Computed values

| crystal | space group | case | functional | result | experiment |
|---|---|---|---|---|---|
| α-manganese telluride | - | - | DFT (r2SCAN) | ρ_calc 6.19 g cm⁻³; energy above the lowest-energy combination of other phases 48 meV per atom; atomisation energy per atom 3.31 eV/atom | density 6.2 g/cm³ (hexagonal), cohesive energy 585 kJ/mol, or 3.03 eV per atom (heats of formation) |
| Sc3As2S | Immm | - | r2SCAN+rVV10 | ρ_calc 4.52 g cm⁻³; energy above the lowest-energy combination of other phases -5 meV per atom; atomisation energy per atom 5.46 eV/atom; D(E_F) 0.28 per eV per atom | - |
| ScTi₂W₂MoC₆ | R3m | - | DFT (r2SCAN) | ρ_calc 8.98 g cm⁻³; energy above the lowest-energy combination of other phases 33 meV per atom; atomisation energy per atom 7.26 eV/atom; D(E_F) 0.23 per eV per atom | - |
| vanadium(III) oxychloride | I4/m | - | r2SCAN+U | ρ_calc 3.54 g cm⁻³; energy above the lowest-energy combination of other phases 59 meV per atom | VOCl (TiOCl type, Pmmn): density 3.45 g/cm³ (single crystal, calculated from lattice constants, X-ray) |
| Be₃Si₂O₇ | P2₁ | - | DFT (r2SCAN) | ρ_calc 2.99 g cm⁻³; energy above the lowest-energy combination of other phases 79 meV per atom; atomisation energy per atom 6.32 eV/atom | - |
| NiCuBe₂ | Fm-3m | - | DFT (r2SCAN) | ρ_calc 6.38 g cm⁻³; energy above the lowest-energy combination of other phases 25 meV per atom; atomisation energy per atom 4.30 eV/atom; D(E_F) 0.36 per eV per atom | - |
| Na₃GaP₂ | Ibam | - | r2SCAN+rVV10 | ρ_calc 2.51 g cm⁻³; energy above the lowest-energy combination of other phases 12 meV per atom; atomisation energy per atom 2.78 eV/atom | - |
| C14 Laves phase ScTc₂ | - | - | DFT (r2SCAN) | ρ_calc 7.95 g cm⁻³; energy above the lowest-energy combination of other phases -111 meV per atom; atomisation energy per atom 5.84 eV/atom; D(E_F) 1.04 per eV per atom | - |
| MoAl₂As₂S₂ | R3m | - | DFT (r2SCAN) | ρ_calc 4.16 g cm⁻³; energy above the lowest-energy combination of other phases 45 meV per atom; atomisation energy per atom 4.26 eV/atom | - |
| ScHf₇Os₈ | Pm-3m | - | DFT (r2SCAN) | ρ_calc 17.20 g cm⁻³; energy above the lowest-energy combination of other phases -4 meV per atom; atomisation energy per atom 7.85 eV/atom; D(E_F) 0.15 per eV per atom | - |
| InTi2O5 | C2/m | - | DFT (r2SCAN) | ρ_calc 4.80 g cm⁻³; energy above the lowest-energy combination of other phases 12 meV per atom | - |
| AgCuMgAlSe₄ | I-4 | - | r2SCAN+rVV10 | ρ_calc 4.73 g cm⁻³; energy above the lowest-energy combination of other phases 64 meV per atom; atomisation energy per atom 3.67 eV/atom; D(E_F) 0.60 per eV per atom | - |
| BeIn₂SnAs₂P₂ | Fmm2 | - | DFT (r2SCAN) | ρ_calc 4.93 g cm⁻³; energy above the lowest-energy combination of other phases 45 meV per atom; atomisation energy per atom 3.34 eV/atom | - |
| Zr₄CN₃ | Pm-3m | - | DFT (r2SCAN) | ρ_calc 7.07 g cm⁻³; energy above the lowest-energy combination of other phases 5 meV per atom; atomisation energy per atom 7.33 eV/atom; D(E_F) 0.29 per eV per atom | - |
| Sc₂CoBe₃ | R-3m | - | DFT (r2SCAN) | ρ_calc 3.77 g cm⁻³; energy above the lowest-energy combination of other phases 54 meV per atom; atomisation energy per atom 4.20 eV/atom; D(E_F) 0.55 per eV per atom | - |
| Cs2Zn3Te4 | Ibam | - | DFT (r2SCAN) | ρ_calc 5.10 g cm⁻³; energy above the lowest-energy combination of other phases -14 meV per atom; atomisation energy per atom 2.52 eV/atom | - |
| 2H delafossite CuCoO₂ | - | non-spin-polarized | r2SCAN+U | ρ_calc 6.52 g cm⁻³ | - |
| CaMg₂(CO₃)₃ | Cc | - | DFT (r2SCAN) | ρ_calc 2.83 g cm⁻³; energy above the lowest-energy combination of other phases 42 meV per atom; atomisation energy per atom 5.84 eV/atom | - |
| La2W3O12 | C2/c | - | DFT (r2SCAN) | ρ_calc 6.56 g cm⁻³; energy above the lowest-energy combination of other phases -1 meV per atom; atomisation energy per atom 6.74 eV/atom | density 6570 kg/m³ |
| Sc₆Fe₁₆Ga₇Si | Fm-3m | - | DFT (r2SCAN) | ρ_calc 6.29 g cm⁻³; energy above the lowest-energy combination of other phases 114 meV per atom; atomisation energy per atom 4.33 eV/atom; D(E_F) 0.51 per eV per atom | - |
| KMnVO4 | R-3 | - | r2SCAN+U | ρ_calc 3.11 g cm⁻³; energy above the lowest-energy combination of other phases -25 meV per atom | - |
| PbCuOSe | P4/nmm | - | DFT (PBEsol) | ρ_calc 8.05 g cm⁻³; energy above the lowest-energy combination of other phases 28 meV per atom; D(E_F) 0.48 per eV per atom | - |
| Rb₄K₂O | I4/mmm | - | DFT (r2SCAN) | ρ_calc 1.69 g cm⁻³; energy above the lowest-energy combination of other phases 55 meV per atom; atomisation energy per atom 1.52 eV/atom | - |
| MgZn4O5 | Cmc21 | - | DFT (r2SCAN) | ρ_calc 5.14 g cm⁻³; energy above the lowest-energy combination of other phases 20 meV per atom; atomisation energy per atom 4.06 eV/atom | - |
| Si₂(CN₂)N₂ | Cmc2₁ | - | r2SCAN+rVV10 | ρ_calc 2.25 g cm⁻³; energy above the lowest-energy combination of other phases 101 meV per atom; atomisation energy per atom 6.02 eV/atom | - |
| Zn₂Si₂SbAs₃ | C2 | - | DFT (r2SCAN) | ρ_calc 4.84 g cm⁻³; energy above the lowest-energy combination of other phases 32 meV per atom; atomisation energy per atom 3.12 eV/atom | - |
| NaCaNi2H6 | Fm-3m | - | DFT (r2SCAN) | ρ_calc 3.79 g cm⁻³; atomisation energy per atom 3.04 eV/atom; D(E_F) 0.128 per eV per atom | - |
| LiHf₂ZrN₄ | P4/mmm | - | DFT (r2SCAN) | ρ_calc 9.50 g cm⁻³; energy above the lowest-energy combination of other phases 58 meV per atom; atomisation energy per atom 6.66 eV/atom; D(E_F) 0.12 per eV per atom | - |
| SrRhGeH | P4/mmm | - | DFT (r2SCAN) | ρ_calc 5.98 g cm⁻³; energy above the lowest-energy combination of other phases 13 meV per atom; atomisation energy per atom 4.13 eV/atom; D(E_F) 0.18 per eV per atom | - |
| Li2Nb5Pd | P4/nmm | - | DFT (r2SCAN) | ρ_calc 6.92 g cm⁻³; energy above the lowest-energy combination of other phases 30 meV per atom; D(E_F) 0.84 per eV per atom | - |
| Na₇Au₉S₈ | C2 | - | DFT (PBEsol) | ρ_calc 6.78 g cm⁻³; energy above the lowest-energy combination of other phases 9 meV per atom | - |
| TiNb4MoAl2 | P-4m2 | - | DFT (r2SCAN) | ρ_calc 7.01 g cm⁻³; energy above the lowest-energy combination of other phases 76 meV per atom; atomisation energy per atom 5.63 eV/atom; D(E_F) 1.44 per eV per atom | - |